First-principles data

compound, system, functional, remark, result
the gas-phase oxidative addition TaHCp2 + HI → TaH2Cp2I, -, ωB97X-D3(BJ), -, separation in the product of the iodine and hydrogen atoms whose bond was cleaved 2.68 angstrom; I–H Mayer bond order in the product (broken bond) 0.00; r(Ta–I) for the bond formed in the product 2.84 angstrom; Mayer bond order between the newly bonded Ta and I atoms in the product 0.88; r(Ta–H) for the bond formed in the product 1.74 angstrom; Mayer bond order between the newly bonded Ta and H atoms in the product 0.86
Ga dangling bond back-bonded to three N atoms near the Al2O3/Al0.25Ga0.75N(0001) interface, "0.9 Å into the Al0.25Ga0.75N from interface 1, the Ga face, (0001), of Al0.25Ga0.75N against Al2O3, total charge 0, reaction: among the atoms of Ga-F + H2O, a step that breaks Ga-F, O-Al, Al-F and O-H and forms O-H, Al-O and Al-F", RPBE, one path at one site in one model; not checked against measurements, final-state energy relative to the isolated neutral passivated site and gas-phase H2O 1.15 eV
bare (110)-oriented Mo, "band of the symmetric Mo-Si stretch of SiH bonded to four Mo (one mode per cell) at the reacting site after the step SiH2* → SiH* + H* (earlier: SiH4 dissociates at its bond to H, then the fragment gives H to the face), slab model with a cell area of 1.1 nm²", DFT (PBEsol), the product may have lower forms, average length of the stretching bonds 2.568 angstrom
bare monoclinic ZrO2(-111), "Si atom (bonded to 3 H and N; one of 2 alike) of intact adsorbed trisilylamine, coverage 0.75 per nm²", r2SCAN+rVV10, "at best metastable, as a reacted form is lower", distance from Si to its nearest bonded H neighbour 1.48 angstrom; d_max(Si–H) 1.49 angstrom; interatomic distance between bonded Si and N atoms 1.76 angstrom; vertical offset Δz from the highest non-H atom of the pre-adsorption surface 2.4 angstrom
(111) surface of iridium with 25% of its fcc hollows occupied by oxygen in a 2×2 superstructure, "O atom (bonded to H and Si, and to Ir of the surface; donating an H bond to O) of intact adsorbed SiMe3(OH), θ = 0.98 nm⁻²", PBEsol ΔSCF on r2SCAN+rVV10 geometries, not checked against measurements, "core-level O 1s binding-energy shift (relative to O bonded to H and Si in gaseous SiMe3(OH), after adding the adsorbate-free surface's work function) -0.26 eV"
"Si-rich hydrogenated amorphous silicon nitride (a-SiN:H, 13 at.% H, Si52N56H16 supercell)", "reaction Si-H + H2 → Si-H + H2 of one molecule with one Si-H bond, at one 1.49 Å bond picked for a low transition state, with the attacked Si bonded to 1 H, 2 N and 1 Si, and the leaving H to 1 Si", PBE0-D3(BJ) on r2SCAN+rVV10 geometries, not checked against measurements; the glass is a bond-switching model, energy of the pre-reaction complex relative to the gas-phase molecule and the bare glass -0.15 eV
wurtzite ZnO with Sn on 2.08% of the cation sites and compensating vacancies on 2.08% of the cation sites, "stress-free, one quasi-random Zn46SnO48 cell, uniform polarization reversal through the layered hexagonal structure", DFT (PBEsol), the same calculation in r2SCAN+rVV10 missed its lab check; real films switch at far lower fields, "E_c,int from the path's maximum slope, forward direction 14.4 MV/cm; E_c (intrinsic, max. path slope, backward) 14.8 MV/cm"
(110) MgF2 surface, "ligand transfer F* + BCl3 → Cl* + BFCl2, which hands Cl to a top Mg atom (originally bonded to 5 F; already with 1 Cl in place of as many F), in-plane supercell area: 1.58 nm2", transition-state theory on RPBE//r2SCAN+rVV10, r2SCAN+rVV10 missed its lab check on barriers; a lower path may exist, "log10 of the rate per vacant site in s⁻¹ for barrier crossing from the gas phase, 1 Torr and 150 °C -12.2; log10 of the rate per vacant site in s⁻¹ for barrier crossing from the gas phase, 1 Torr and 250 °C -9.7; log10 of the rate per vacant site in s⁻¹ for barrier crossing from the gas phase, 1 Torr and 350 °C -7.9"
"amorphous mixed oxide of indium, gallium and zinc in the atomic proportions 1:3:2", "O atom (bonded to 1 In, 1 Ga and 2 Zn; 2.97 Å from the defect) at interstitial H (charge +1; as a hydroxyl; nearest metals Zn at 2.3 Å, In at 2.6 Å, Ga at 2.8 Å, Zn at 2.9 Å and Ga at 2.9 Å)", LAK on r2SCAN geometries, such values missed their lab check; a learned potential made the glass; includes a lasting rearrangement of the glass, ¹⁷O NMR quadrupolar coupling parameter C_Q 2.97 MHz
an extra N atom in amorphous TaC, "in one cell, at the highest saddle of the easiest endless path, with nearby atoms C 1.35, Ta 2.01, Ta 2.06 Å away, without zero-point energy", RPBE on rescaled r2SCAN geometries, "not checked against measurements; a cell of the glass isn't fully settled; the settled glass's own saddles weren't calculated, which makes the barrier unsure; an unconverged hop may be higher; for H in metallic glasses such barriers are mostly above the measured ones; a learned potential made the glass", activation energy Q_p for permeation from gaseous N2 on a per-atom basis 2.05 eV; activation energy of the diffusion coefficient 2.92 eV
Si vacancy with added H near the interface of nitrided SiO2 on 4H-SiC(11-20), "4H-SiC side, 2.2 Å from interface no. 1", DFT (r2SCAN), one site in one model; the defect moves or rebonds away from this site; the passivant doesn't stay bonded at the defect; its rebonding leaves an atom further out short of a bond; its depth differs with its charge; not checked against measurements, "E_b (positive = bound) vs. H_i at 6.8 Å depth in 4H-SiC, E_F = E_VBM of 4H-SiC 1.49 eV"
near-interface V_O–H defect in an a-SiO2/ML MoS2 stack, "within non-crystalline SiO2, 1.8 Å from interface no. 1", HSE06+D3(BJ), one site in one model; not checked against measurements, binding energy (positive if bound) relative to interstitial H 5.1 Å into the amorphous SiO2 (Fermi level at mid-gap of monolayer MoS2) 1.27 eV